CaSe3 (Pc), constrained to the BaSe3 lattice by r²SCAN (remark: doubtful: it relaxed to a cell whose proportions differ from the given one's by over 8%) → theoretical lowest direct bandgap 1.054 eV
Cs6Te2SeS (P3) by HSE06 → theoretical lowest direct bandgap 2.741 eV